Crystal & Symmetry & System & Method & Remark & Result \\
\hline
HfAuZn4 & P6/mmm & - & PBEsol & - & lowest optical phonon at the zone centre (negative if imaginary) 67.99 cm⁻¹ \\
NiTiMg & P4/nmm & neutral nickel on the titanium site (Ni_Ti), 24-atom cell, chemical potentials of the pure elements & r²SCAN & - & defect formation energy 0.7 eV \\
Ba4RhO6 & I4/mmm & La substituting for Ba (6-fold site), 1 in 12 & r2SCAN+D3(BJ)+SOC & doubtful: it includes the strain energy of another functional's geometry & substitution energy -2.6 eV \\
Rh6MgSi4 & P-6m2 & neutral silicon vacancy (V_Si) (9-fold site), 33-atom cell, chemical potentials of the pure elements & r²SCAN & - & defect formation energy 4.9 eV \\